Q: What does r2SCAN-D4/SMD//B3LYP-D4 with no outer waters and a literature proton hydration energy give for [Mn(C2H7NO)(H2O)4]2+ = [Mn(C2H7NO)(OH)(H2O)3]+ + H+ (aqueous) (ligand, in any protonation state: ethanolamine) (remark: the same calculation in ωB97M-V/SMD missed its lab check; the method's mean absolute error on like measurements is 4.0 log units)?
A: The pK_a at 25 °C is 10.4.

Task: estimate the ωB97M-V/SMD//B3LYP-D4 with 12 explicit outer waters plus a DLPNO-CCSD(T) correction found without them result for the aqueous equilibrium [Sn(C6H4O2)(H2O)2] ⇌ [Sn(C6H4O2)(OH)]⁻ + H2O + H⁺ (ligand, in any protonation state: catecholate) (remark: the same calculation in ωB97M-V/SMD missed its lab check; the method's mean absolute error on like measurements is 1.9 log units).
Answer: pK_a at 25 °C 6.1

Task: estimate the ωB97M-V/SMD//B3LYP-D4 with 12 explicit outer waters plus a DLPNO-CCSD(T) correction found without them result for [Sn(C6H5N3)(H2O)3]2+ = [Sn(C6H5N3)(OH)(H2O)2]+ + H+ (aqueous) (ligand, in any protonation state: benzotriazole) (remark: the same calculation in ωB97M-V/SMD missed its lab check; the method's mean absolute error on like measurements is 1.9 log units).
Answer: pK_a at 25 °C 3.7

Task: estimate the ωB97M-V/SMD//B3LYP-D4 with 12 explicit outer waters plus a DLPNO-CCSD(T) correction found without them result for the aqueous equilibrium [Te(C3H2O4)(OH)5]⁻ ⇌ [TeO(C3H2O4)(OH)4]²⁻ + H⁺ (ligand, in any protonation state: malonate) (remark: the same calculation in ωB97M-V/SMD missed its lab check; the method's mean absolute error on like measurements is 1.9 log units).
Answer: pK_a at 25 °C 6.2

Task: estimate the LC-ωPBE-D3(BJ)/SMD//B3LYP-D4 with no outer waters and a literature proton hydration energy result for H⁺ release from [Zn(C3H4N2)2(H2O)4]²⁺ yielding [Zn(C3H4N2)2(OH)(H2O)]⁺ + 2 H2O in water (ligand, in any protonation state: imidazole) (remark: the same calculation in ωB97M-V/SMD missed its lab check; the method's mean absolute error on like measurements is 4.1 log units).
Answer: pK_a at 25 °C 4.1

Task: estimate the ωB97M-V/SMD//B3LYP-D4 with 12 explicit outer waters result for the aqueous equilibrium [Cd(C6H6O7)(H2O)3] + 2 H2O ⇌ [Cd(C6H5O7)(H2O)5]⁻ + H⁺ (ligand, in any protonation state: citrate) (remark: this method missed its lab check; the method's mean absolute error on like measurements is 1.6 log units).
Answer: pK_a at 25 °C 1.5 and standard free energy of reaction (ΔG°_r, 25 °C) 8.7 kJ/mol

Q: What does ωB97M-V/SMD//B3LYP-D4 with 12 explicit outer waters give for the acid dissociation [Fe(C2O4)(H2O)4] ⇌ [Fe(C2O4)(OH)(H2O)3]⁻ + H⁺ in water (ligand, in any protonation state: oxalate) (remark: this method missed its lab check; the method's mean absolute error on like measurements is 1.6 log units)?
A: The pK_a at 25 °C is 7.5 and the standard free energy of reaction (ΔG°_r, 25 °C) is 42.9 kJ/mol.

Task: estimate the r2SCAN-D4/SMD//B3LYP-D4 with no outer waters and a literature proton hydration energy result for the aqueous deprotonation reaction [Cd(H3SiO4)(H2O)5]⁺ → [Cd(H3SiO4)(OH)(H2O)4] + H⁺ (ligand, in any protonation state: silicate) (remark: the same calculation in ωB97M-V/SMD missed its lab check; the method's mean absolute error on like measurements is 4.0 log units).
Answer: pK_a at 25 °C 10.7